Simulation summary

crystal; symmetry; functional; calculated bandgap energy [eV]; experiment
cubic ZrO2; Fm-3m; GW (G0W0@LDA); 4.9; band gap = 5.7 eV (cubic)